r2SCAN predicts that the Al vacancy (V(Al)) in Al₃Hf (I4/mmm) (tetragonal D0_22-ordered, space group I4/mmm (No. 139)) (remark: not checked against measurements) has a pressure derivative of the migration enthalpy, ∂Hm/∂p, for hops along c of 4.2 Å³, a ν* (Vineyard), ∥ c of 8.2 THz and an absolute value of the imaginary vibrational frequency at the transition state for the jump along the c axis of 4.3 THz.

r2SCAN gives interstitial Ni (Niᵢ) in Ni₅Al₃ (Cmmm) (a < b setting) (remark: not checked against measurements) a migration volume for diffusion along [100] of 1.9 Å³, a Vineyard prefactor for migration along a of 11 THz and a magnitude of the imaginary frequency at the saddle point for migration along a of 2.1 THz.

r2SCAN predicts that Li-Al divacancy in LiAl (Fd-3m) (remark: not checked against measurements; its lowest form is 2 × Li vacancy plus Li on Al's site; a lower path may exist) has a migration volume of 3.4 Å³, an attempt frequency from Vineyard theory of 19 THz and an absolute value of the saddle-point imaginary phonon frequency of 3.7 THz.

r2SCAN predicts that Ni vacancy in NiSi (Pnma) (remark: not checked against measurements; a lower path may exist) has a pressure derivative of the migration enthalpy, ∂Hm/∂p, for hops along c of 3.4 Å³, a ν* (Vineyard), ∥ c of 230 THz and an absolute value of the imaginary vibrational frequency at the transition state for the jump along the c axis of 4.7 THz.

r2SCAN gives the Si vacancy (V(Si)) in HfSi₂ (Cmcm) (remark: not checked against measurements) an activation volume of migration along the b axis of 4.3 Å³, a harmonic transition state theory (hTST) attempt frequency for jumps along b of 10 THz and an absolute value of the imaginary vibrational frequency of the transition state for the hop along b of 4.7 THz.

r2SCAN gives Ti vacancy in TiSi2 (Cmcm) (remark: not checked against measurements; a lower path may exist) an activation volume of migration along the b axis of 22.1 Å³, a harmonic transition state theory (hTST) attempt frequency for jumps along b of 160 THz and an absolute value of the imaginary vibrational frequency of the transition state for the hop along b of 4.1 THz.

r2SCAN gives interstitial Ca (Caᵢ) in CaSi₂ (R-3m) (remark: not checked against measurements; a lower path may exist) a pressure derivative of the migration enthalpy, ∂Hm/∂p, for hops along c of 27.9 Å³, a ν* (Vineyard), ∥ c of 40 THz and an absolute value of the imaginary vibrational frequency at the transition state for the jump along the c axis of 0.8 THz.

r2SCAN predicts that Al-V divacancy in Al3V (I4/mmm) (D022 structure) (remark: not checked against measurements; a lower path may exist; uses lower magnetic states in which it wasn't relaxed) has a migration volume in the basal plane of 3.4 Å³, a Vineyard attempt frequency in the basal plane of 84 THz and a modulus of the saddle-point imaginary phonon frequency for migration perpendicular to the c axis of 3.2 THz.